ceria (CeO₂), pair made of an O vacancy defect and a Sc atom occupying a Ce lattice site (VO–ScCe)
functional: HSE06
remark: a lower state of Sc_Ce–v_O(0) may be missing; a lower state of v_O(0) may be missing
pair binding energy for Fermi level at the host's own trapped electron's level (energy cost of separating the pair): 0.55 eV
pair binding energy for neutral defects (energy cost of separating the pair): 2.84 eV

bixbyite In2O3 in Ia-3, Zn on In's site next to a vacancy of In
functional: HSE06
remark: Zn_In–v_In(-4) may not be converged
metastable (3−/4−) charge transition level above the VBM: 2.52 eV
metastable (3−/4−) charge transition level below the CBM: 0.08 eV